DFT results

DFT-PBEsol gives the band of the O-H stretch of hydrogen-bonded OH bonded to Si (the 2nd highest in wavenumber of 3 such; one mode per cell) at the reacting site before the step O-H* + (O)2Hf(NEtMe)2* → (O)3Hf(NEtMe)* + HNEtMe (earlier: Hf(NEtMe)4 binds at O-H and loses NEtMe as HNEtMe, then the grafted group loses NEtMe as HNEtMe to another O-H) on amorphous SiO2 surface with 4.1 OH groups per nm² (in-plane cell area of 1.5 nm²) (remark: such values missed their lab check in r2SCAN+rVV10; one small patch, and a learned potential made the glass) a harmonic wavenumber of 3346 cm-1.
DFT-PBEsol predicts that randomly placed Si atoms on Al sites in RuAl (Pm-3m) (11.8 per 100 lattice sites, or 24% of the Al sites) has a density of states at the Fermi level of 0.70 states/(eV atom).
DFT-r2SCAN gives Ru on one Mo site paired with F displaced from the center of a second, vacant Mo site in molybdenum (Mo) (Im-3m) (cell with 108 lattice sites, actual separation 3.30 Å, nominal site separation 3.15 Å, 2 bridging host atoms, F 5-fold coordinated to Mo) (remark: this method missed its lab check on indium's pairs in Cu and Ag; may include binding to the vacancy beside F) a binding energy (positive if they attract) of 0.280 eV.
DFT-HSE06 predicts that aluminum on the tin site in tetragonal rutile tin dioxide (μ_tot(q = +1) = 2 μB, μ_tot(q = 0) = 1 μB) has a transition level above valence band (+1/0) of 0.29 eV and a transition level below conduction band (+1/0) of 2.57 eV.
HSE06 on r2SCAN geometries predicts that an O atom (bonded to 2 In and 1 Ga at 1.83 to 2.18 Å) in amorphous In-Ga-Zn-O (In:Ga:Zn = 2:3:1) (defect-free, melt-quenched sample 5) (remark: such values missed their lab check; a learned potential made the glass) has a quadrupole coupling C_Q of ¹⁷O of 4.35 MHz.
PBEsol ΔSCF on r2SCAN+rVV10 geometries gives an S atom (bonded to 2 H, and to Hf of the surface) of intact adsorbed H2S on fluorinated monoclinic HfO2(-111) surface (18.3 F/nm²) (adsorbed at an areal density of 0.76/nm²) (remark: not checked against measurements; the surface is metastable, as it has a lower form; a bond of the surface opens) a core-level S 2p3/2 binding-energy shift (relative to S bonded to 2 H in gaseous H2S) of 0.21 eV.
r2SCAN on HSE06 geometries predicts that Sn on Ga's site next to interstitial H in zinc-blende GaAs (F-43m) (charge +1, spin 1/2, about C3v symmetry, nucleus: Ga with 4 As at 2.44 to 2.48 Å and 1 H at 2.74 Å, 4.1 Å from the atom with the most spin, mean of 3 alike) (remark: this charge is never the stable one; the isotropic part lacks core polarization; in a test radical the isotropic part was over 25% off the all-electron value) has an isotropic ⁶⁹Ga hyperfine coupling a of 65.3 MHz and an axial ⁶⁹Ga hyperfine coupling b (A∥ = a + 2b) of 3.34 MHz.
PBEsol on r2SCAN geometries predicts that an extra Ru atom in amorphous SrTiO3 (charge +4, Fermi level at mid-gap, mean over cells' lowest sites) (remark: not checked against measurements; a learned potential made the glass; this method may prefer other sites) has a solution energy (against bulk Ru) of 3.12 eV and a solution energy (against a free Ru atom) of -4.65 eV.